DFT results

formula & system & method & indium–sulfur distance [Å] \\
\hline
gaseous In(SH) & name: (sulfanyl)indium & ωB97X-D3(BJ) & 2.463 \\